Crystal, Space group, System, Functional, Ionization potential [eV]
Na5HCl4, R-3m, "(11-20) surface, 7.8 Å film", HSEsol, 5.59